Computed values

bilayer of GaSe-type Ga2SSe (S-Ga-Ga-Se from the bottom) on PtSe2 in AbC BccB stacking, sites lettered from the bottom, anions in capitals, strained to a common lattice; r2SCAN+rVV10 (remark: not checked against measurements); valence band edge Ev relative to the upper vacuum level (at fractional position 0.17 along the line from Γ to K) -5.582 eV; layer-projected weight of the valence band maximum (VBM) on layer 1 from the bottom 72 %; layer-projected weight of the valence band maximum (VBM) on layer 2 from the bottom 28 %; E_CBM(0.72 Γ→K) − E_vac (top side) -4.078 eV; contribution of layer 1 from the bottom to the conduction band minimum 99 %; contribution of layer 2 from the bottom to the conduction band minimum 1 %
a bilayer of α-In2Se3-type In2Te3 (fourfold side down) in AbBcA CbBaC stacking, sites lettered from the bottom, anions in capitals; r2SCAN+rVV10 (remark: not checked against measurements; rough, as the gap is nearly or fully closed; a layer's own planes slip at some shifts, so it may keep its form only by symmetry); E_VBM − E_vac(top) at 0.29 of the way from Γ to M -5.792 eV; layer-projected weight of the valence band maximum (VBM) on layer 1 from the bottom 0.00 %; layer-projected weight of the valence band maximum (VBM) on layer 2 from the bottom 100 %; CBM energy at the M point referenced to the top-surface vacuum level -5.689 eV; contribution of layer 1 from the bottom to the conduction band minimum 96 %; contribution of layer 2 from the bottom to the conduction band minimum 4 %
a parallel bilayer of GaSe-type AlSe on GaSe in AbbA CaaC stacking, sites lettered from the bottom, anions in capitals, strained to a common lattice; rev-vdW-DF2 with spin-orbit coupling (remark: not checked against measurements); valence band edge Ev relative to the upper vacuum level (at fractional position 0.14 along the line from Γ to K) -5.667 eV; layer-projected weight of the valence band maximum (VBM) on layer 1 from the bottom 62 %; layer-projected weight of the valence band maximum (VBM) on layer 2 from the bottom 38 %; CBM energy at the M point referenced to the top-surface vacuum level -4.121 eV; contribution of layer 1 from the bottom to the conduction band minimum 36 %; contribution of layer 2 from the bottom to the conduction band minimum 64 %
PbSnSSe monolayer of the SnS structure type whose top side carries Sn and S and whose bottom side carries Pb and Se, relaxed from a polar start; r2SCAN+rVV10 (remark: not checked against measurements; another form is lower than the polar one); VBM vs. top-side vacuum level at fractional position 0.80 along Γ–X, counted from Γ -5.042 eV; E_CBM(0.89 Γ→Y) − E_vac (top side) -3.373 eV